monoclinic HfO2 [P21/c], interstitial Ag, charge +2, spin 1/2, about Ci symmetry, nucleus: Hf with 7 O at 2.02 to 2.31 Å, 3.31 Å from the atom with the most spin, mean of 2 alike
functional: HSE
remark: hardly checked against measurements for such a metal; the isotropic part lacks core polarization
smallest-magnitude principal value of the ¹⁷⁷Hf hyperfine tensor: -3.66 MHz
hafnium-177 hyperfine interaction tensor eigenvalue with the middle absolute value: -3.83 MHz
¹⁷⁷Hf HFC principal value A_ii (greatest in magnitude): -4.14 MHz

m-zirconium oxide, Hf-Al pair (Hf_Zr–Al_Zr), charge 0, spin 1/2, about C1 symmetry, nucleus: Hf with 7 O at 2.04 to 2.27 Å, part of the defect, 5.68 Å from the atom with the most spin
functional: HSE
remark: a lower, rearranged state exists; the isotropic part lacks core polarization
smallest-magnitude principal value of the ¹⁷⁷Hf hyperfine tensor: -0.01 MHz
hafnium-177 hyperfine interaction tensor eigenvalue with the middle absolute value: -0.04 MHz
¹⁷⁷Hf HFC principal value A_ii (greatest in magnitude): -0.06 MHz